We ran HSE06 ΔSCF on r²SCAN+rVV10 geometries on a C atom (bonded to 3 C and Mg; one of 2 alike) of intact adsorbed Mg(EtCp)2 on OH-terminated α-cristobalite SiO$_{2}$(101) bearing 4.9 single Si–OH groups per square nanometer (θ = 0.61 nm⁻²) (remark: not checked against measurements) and found that its core-level C 1s binding-energy shift (relative to C bonded to 3 C and Mg in gaseous Mg(EtCp)2) is -0.97 eV.